Crystal, System, Theory, Remark, Result
CH3CH2CH* on Co(0001), -, optB88-vdW//rev-vdW-DF2, the same calculation in rev-vdW-DF2 missed its lab check, ΔE_form (ref. CH4(g) and H2(g)) 1.94 eV
an O vacancy near the interface of amorphous HfO2 on amorphous InGaZnO4, "2.0 Å into the amorphous InGaZnO4 from interface 2, at a site bonded to 2 Ga + 1 In + 1 Zn, Fermi level at the VBM of amorphous InGaZnO4, against O2 molecules", HISS, one site in one model; not checked against measurements, E_form(q = 0) 4.53 eV